{"formula": "Al2TeO6", "sg": "P42/mnm", "xc": "G0W0@r2SCAN", "computed fundamental band gap from G₀W₀ [eV]": 5.36}
{"formula": "Sr6PbZr(BO3)6", "sg": "No. 148", "xc": "G0W0@r2SCAN", "computed fundamental band gap from G₀W₀ [eV]": 6.39}
{"formula": "FrLi3Al8Sb4Te8", "sg": "No. 119", "xc": "G0W0@r2SCAN", "computed fundamental band gap from G₀W₀ [eV]": 2.42}
{"formula": "Al4B6O15", "sg": "No. 4", "xc": "G0W0@r2SCAN", "computed fundamental band gap from G₀W₀ [eV]": 8.51}